First-principles data

| formula | symmetry | system | functional | magnetic moment on the Ni atom [Bohr magnetons] |
|---|---|---|---|---|
| IrSi | Pnma | point defect Ni(Si) | PBEsol on r²SCAN geometries | 0 |